Q: What does r²SCAN+rVV10 give for LiAsBr4 [C2/c, monoclinic]?
A: The As–Br nearest-neighbor distance is 2.43 angstrom and the Li–Br nearest-neighbor distance is 2.71 angstrom.

Q: What does r²SCAN+rVV10 give for RbAuGeS3 [C2/m, monoclinic]?
A: The Ge–S nearest-neighbor distance is 2.19 angstrom, the Au–S nearest-neighbor distance is 2.30 angstrom and the Rb–S nearest-neighbor distance is 3.50 angstrom.